formula; space group; case; functional; result
zinc-blende gallium(III) arsenide; F-43m, No. 216; Se_As-Si_Ga; HSE06; "E_bind (p-type limit, E_F = E_v, isolated defects minus complex) -0.58 eV; E_bind (E_F = E_v + E_g/2, isolated defects minus complex) -0.58 eV; E_bind (n-type limit, E_F = E_c, isolated defects minus complex) -0.05 eV; E_bind (neutral pair from neutral constituents, isolated defects minus complex) -0.05 eV"
Zn0.375Mg0.625TiO3; R-3, No. 148; chemically disordered alloy; r²SCAN; "average Zn–O bond length 2.12 Å; average Mg–O bond length 2.10 Å"